First-principles data

| Crystal | Space group | Method | Result |
|---|---|---|---|
| monoclinic Li₂CuF₄ | P2/c | r2SCAN meta-GGA | volume 10.5 Å³/atom |
| hexagonal CeCd₃As₃ | P6₃/mmc | r2SCAN meta-GGA | density 6.36 g/cm³; energy above competing phases 5 meV/atom; cohesive energy 2.91 eV/atom |
| monoclinic Li₁₁BiO₈ | C2/m | r2SCAN meta-GGA | net magnetic moment 0.00 μB/atom |
| hexagonal SrPd₂Tl | P6₃/mmc | GGA-PBE | density 9.04 g/cm³; energy above competing phases 95 meV/atom; cohesive energy 3.16 eV/atom; states at Fermi level 0.47 per eV per atom |
| hexagonal SrMnOS | P6₃mc | r2SCAN meta-GGA | largest atomic moment 3.68 μB; magnetisation 0.00 T; lead of parallel spins over the best other order -97 meV per magnetic atom |
| tetragonal Sc₄Ru₇SiAs₅ | P4/nmm | r2SCAN meta-GGA | shear modulus 108 GPa; Young's modulus 272 GPa |
| Ba3SiO4I2 | P-1 | GGA-PBE | net magnetic moment 0.00 μB/atom |
| double perovskite LiLa₂SbO₆ | - | PET-MAD corrected by r2SCAN, by classical dynamics at 300 K | linear thermal expansion at 300 K in dynamics under a potential corrected by DFT 13.8 10⁻⁶/K |
| hexagonal TiV₂Cd₅B₄ | P-6m2 | r2SCAN meta-GGA | bulk modulus 113 GPa |
| triclinic NaCr₂F₆ | P1 | r2SCAN+U | formation energy -2.91 eV/atom |
| orthorhombic Re₅FeB₂ | Amm2 | r2SCAN meta-GGA | shear modulus 156.2 GPa; Young's modulus 407 GPa |
| tetragonal K₂CoMnS₄ | I-4 | r2SCAN meta-GGA | density 2.75 g/cm³; cohesive energy 3.64 eV/atom; states at Fermi level 0.209 per eV per atom |